Simulation summary

Crystal & Symmetry & Functional & Result \\
\hline
Fe3Pt & Pm-3n & r²SCAN & formation energy per atom -0.21 eV/atom \\
Mn3 Ni1 Sc2 & #166 & r²SCAN & net magnetic moment μ 0.00 Bohr magnetons per atom \\
Bi2Fe2O5 & I4/mmm & r²SCAN+U+rVV10 & maximum local magnetic moment 3.27 μB; J$_{s}$ 0.00 T; energy of the lowest non-ferromagnetic order relative to the ferromagnetic state -36 meV per magnetic atom \\
Cu1 Si1 V1 & #194 & r²SCAN & maximum local magnetic moment 1.84 μB; J$_{s}$ 0.00 T; magnitude of the spin polarisation of the Fermi-level density of states 0.00 %; energy of the lowest non-ferromagnetic order relative to the ferromagnetic state -85 meV per magnetic atom \\
B2 Mn1 O8 Si2 & #165 & r²SCAN+U & volume per atom 10.1 A^3/atom \\
B2 Mg2 Ni1 & #127 & r²SCAN & crystallographic density D$_{x}$ 3.83 g/cc; decomposition energy ΔE$_{d}$ (compound minus competing phases) 229 meV atom⁻¹; cohesive energy (E$_{coh}$) 4.09 eV/atom; DOS(E$_{F}$) 0.29 per eV per atom \\
Hg2 Pd1 Sn1 & #64 & r²SCAN+rVV10 & net magnetic moment μ 0.00 Bohr magnetons per atom \\
Ga3Se4 & P2/c & r²SCAN+rVV10 & volume per atom 25.4 A^3/atom \\
B2 Fe4 P1 W1 (001) & #140 & r²SCAN & workfunction 4.84 eV \\
TiIn2Sn & Pmma & r²SCAN & crystallographic density D$_{x}$ 7.20 g/cc; decomposition energy ΔE$_{d}$ (compound minus competing phases) 30 meV atom⁻¹; cohesive energy (E$_{coh}$) 3.37 eV/atom; DOS(E$_{F}$) 0.38 per eV per atom \\
Ga1 O3 Ru1 & #13 & r²SCAN & crystallographic density D$_{x}$ 7.22 g/cc; decomposition energy ΔE$_{d}$ (compound minus competing phases) 86 meV atom⁻¹; cohesive energy (E$_{coh}$) 5.03 eV/atom \\
Cu2 O4 Ti1 & #139 & r²SCAN & net magnetic moment μ 0.00 Bohr magnetons per atom \\